DFT results

crystal, system, method, remark, result
gas-phase reaction Ir(Me-amd)(cod) + NH3 → Ir(NH2)(cod) + HMe-amd, "Me-amd: N,N'-dimethylacetamidinato, cod: 1,5-cyclooctadiene", ωB97M-V//PBE0-D3(BJ), "not checked against measurements; a species has a lower, rearranged form", ΔrH(298 K) 153.6 kJ/mol; reaction free energy at 298 K and 1 bar 141 kJ/mol; reaction free energy at 500 K and 1 bar 130 kJ/mol; reaction free energy at 700 K and 1 bar 118 kJ/mol
the gas-phase reaction AlH(CH3)Cl → AlH(CH3) + Cl, -, rev-vdW-DF2//PBE0-D3(BJ), not checked against measurements, "heat of reaction, ΔH, at 298 K 491.3 kJ/mol"
gas-phase reaction Al(C2H5)2(dmap) → Al(CH3N(CH2)CH2CH(CH3)O)(C2H5) + C2H6, dmap: 1-dimethylamino-2-propoxide, RPBE//PBE0-D3(BJ), not checked against measurements, "heat of reaction, ΔH, at 298 K 45.2 kJ/mol"
gas-phase reaction AlH(CH3)2 → Al(CH3) + CH4, -, ωB97M-V//PBE0-D3(BJ), not checked against measurements, "heat of reaction, ΔH, at 298 K 100.5 kJ/mol"
the gas-phase insertion TiCl4 + SiF2 → Ti(SiClF2)Cl3, -, PW6B95-D3(BJ)//ωB97X-D3(BJ), the same calculation in ωB97M-V missed its lab check on transition metals' reaction enthalpies, reaction enthalpy ΔHr (298 K) -65.8 kJ/mol
gas-phase reaction Cu(P(CH3)3)(acac) → Cu(acac) + P(CH3)3, acac: acetylacetonate, CCSD(T)//PBE0-D3(BJ), not checked against measurements, "heat of reaction, ΔH, at 298 K 174.0 kJ/mol"
gas-phase reaction MoOCl4 + SiH3OH → MoO(OSiH3)Cl3 + HCl, "second reactant: a molecular model of a lone silanol, in its smallest model; surface modeled: silica", CCSD(T)//ωB97X-D3(BJ), not checked against measurements, reaction enthalpy ΔHr (298 K) -24.9 kJ/mol
gas-phase reaction SiMe3(NHEt) → SiHMe3 + HN=CHMe, -, r²SCAN-D4//PBE0-D3(BJ), not checked against measurements, ΔrH(298 K) 145.2 kJ/mol